Computed values

| compound | symmetry | method | volume [Å^3/atom] |
|---|---|---|---|
| MoRuNi2 | No. 12 | HSE | 12.3 |